*Ta(CH3)3Cl2 → *Ta(CH2)(CH3)2Cl2 + *H on TaSi2(10-12) (Si-terminated) by RPBE//rev-vdW-DF2 (remark: this method puts whole depositions too far uphill) => reaction energy E_rxn, non-interacting separate adsorbates -0.82 eV
clean copper (111) surface, reaction Ru(tmm)(CO)3 → Ru(tmm)(CO)2* + CO* (Ru(tmm)(CO)3 = tricarbonyl(trimethylenemethane)ruthenium) at a full inhibitor layer of methanesulfonic acid (bound by MeSO3H → CH3SO3* + ½ H2; 5.4 per nm²), in-plane cell area 1.48 nm² by r2SCAN+rVV10 (remark: not checked against measurements; a surface atom is drawn up, over an unknown barrier; the inhibitors move aside, over an unknown barrier; the reference layer relaxed to a lower form) => ΔE_rxn (separated reactants → adsorbed products) 1.35 eV
the reaction CH2CH* → CH2C* + H* on Ir(111) by rev-vdW-DF2 (remark: not checked against measurements) => reaction energy E_rxn, non-interacting separate adsorbates -0.45 eV
conversion of surface-bound Al(CH3)2 and MoCl5 into surface-bound Al(CH3)2Cl and MoCl4 on Mo(110) by optB88-vdW//rev-vdW-DF2 (remark: this method puts whole depositions too far uphill) => reaction energy E_rxn, non-interacting separate adsorbates -1.01 eV
reaction H2* + I* → HI* + H* on Mo/N-terminated β-Mo2N(001) by rev-vdW-DF2 (remark: not checked against measurements) => reaction energy E_rxn, non-interacting separate adsorbates 1.98 eV
the reaction Al(CH3CH(CH2)CH3)2(EtCp)* → Al(CH3CH(CH2)CH3)2* + (EtCp)* on Al/Co-terminated CoAl(110) by rev-vdW-DF2 (remark: this method puts whole depositions too far uphill; the program warned about an electronic state) => reaction energy E_rxn, non-interacting separate adsorbates -0.21 eV
elementary step CH3NCH(ad) → CH3N(ad) + CH(ad) on HfSi(210) terminated by Si atoms (axis order b < c < a) by RPBE//rev-vdW-DF2 (remark: not checked against measurements) => reaction energy E_rxn, non-interacting separate adsorbates -0.90 eV
reaction CNH* → NH* + C* on Ni/Si-terminated NiSi(010) (axes b < a < c) by RPBE//rev-vdW-DF2 (remark: not checked against measurements) => reaction energy E_rxn, non-interacting separate adsorbates -0.64 eV